* Ru(0001)-(1×1)-H with H in all fcc hollows, surface Ru atom (bonded to H and 9 Ru, and to O of the adsorbate; level with the adsorbate-free surface's top heavy atom) beside reacted O3 (split into H2O2 (with H2 from the slab, on Ru) and O (on Ru)), coverage = 0.99/nm2: r2SCAN+rVV10 (remark: other products may be lower) bond distance R(Ru–H) 1.88 Å, shortest Ru–Ru bond length 2.59 Å, largest bond length d(Ru–Ru) 2.74 Å, distance from surface Ru to the bonded O atom of the adsorbate 2.03 Å
* clean RuAl(110) surface, surface Ru atom (bonded to H, 6 Al and 4 Ru, and to 2 C and Pt of the adsorbate; 0.5 Å above the adsorbate-free surface's top heavy atom) beside intact adsorbed Pt(MeCp)Me3, coverage = 1.00/nm2: r2SCAN+rVV10 (remark: partly dissociated, with a bond stretched by over 18%; at best metastable, as a reacted form is lower) bond distance R(Ru–H) 1.82 Å, smallest bonded Ru–Al distance 2.59 Å, max. Ru-Al bond distance 2.95 Å, shortest Ru–Ru bond length 2.93 Å, largest bond length d(Ru–Ru) 3.34 Å, shortest Ru(surface)–C(adsorbate) bond length 2.32 Å